## Ru3Si (001) [P4/mmm, tetragonal]
r2SCAN results
surface energy per unit area: 2.52 J/m²

## ZrZn2Sn [P4/mmm], (221) surface
r2SCAN results
surface energy per unit area: 1.14 J/m²